First-principles data

| crystal | space group | system | functional | remark | result |
|---|---|---|---|---|---|
| Y2Rh3Au | R-3m | - | r2SCAN+SOC | - | density of states within about 0.4 eV of the Fermi level 0.734 states/eV per atom |
| ZrSn3Se8 | P2/m | - | HSE06+D3 | - | calculated smallest direct gap 1.286 eV |
| monoclinic Cu$_2$ZrSSeTe(001) surface | C2/m | 21.1 Å film | DFT-HSE06 | - | surface energy 0.3 J/m² |
| cubic Ag$_3$AsSe$_4$ | P-43m | $\mathrm{Ge_{As}}$, 1 in 4 | MACE-MPA-0 (machine-learned potential) | - | substitution energy -0.8 eV |
| trigonal Ti$_3$S$_4$Se$_2$ | P3m1 | neutral $\mathrm{Va_{S}}$ (site 4 of 4), 36-atom cell, from the pure elements | r2SCAN+D3(BJ) | - | formation energy 3.2 eV |
| Sr2ScRuO6 | R-3, No. 148 | neutral antisite scandium on the strontium sublattice (ScSr), pure-element reservoirs, 30-atom supercell | DFT-PBEsol | not the ground state | formation energy -0.7 eV |
| tetragonal Ta$_2$WC$_3$(001) surface | I4/mmm | 6.6 Å film | DFT-r2SCAN | - | mean distance to the nearest neighbour 2.141 Å; distance between the film's outermost nuclei 4.619 Å; shortest distance between two atoms 2.057 Å |
| monoclinic Ga$_2$Al$_6$As$_5$Sb$_3$ | Cm | neutral $\mathrm{As_{i}}$, 48-atom cell, from the pure elements | DFT-PBEsol | doubtful: it relaxed to a cell whose proportions differ from the given one's by over 8% | formation energy 2.3 eV |
| rhombohedral Sr$_2$P(11-20) surface | R-3m | 8.9 Å film | DFT-HSE06 | doubtful: it includes the strain energy of another functional's geometry | surface energy 0.6 J/m² |
| monoclinic thallium(I) metaphosphate(001) surface | P2$_1$/c | 12.1 Å film | DFT-PBEsol | - | electron affinity 2.7 eV |
| MgScGa | Pnma | (001) surface, 8.3 Å film | BEEF-vdW | - | density of states within about 0.2 eV of the Fermi level 1.107 states/eV per atom |
| tetragonal Ti$_2$Mo(001) surface | I4/mmm | 9.4 Å film | DFT-HSE06 | - | calculated band gap 0.0 eV |